DFT results

Crystal; Space group; System; Theory; Aluminum-27 nuclear quadrupole coupling eQV_zz/h [MHz]; Local spin population from Voronoi analysis [electrons]
α-aluminum(III) oxide; R-3c; complex formed by a Hf substitutional on Al and a Zr substitutional on Al, charge +1, spin 1/2, about C3 symmetry, nucleus: Al with 6 O at 1.81 to 1.99 Å, 2.93 Å from the atom with the most spin, mean of 3 alike; r²SCAN on HSE06 geometries; 2.28; 0.002
AlN (aluminium nitride); -; Pd substitutional on Al, charge -1, spin 1, about Cs symmetry, nucleus: Al with 4 N at 1.89 to 1.91 Å, 4.94 Å from the atom with the most spin; r²SCAN on HSE06 geometries; 1.40; 0.005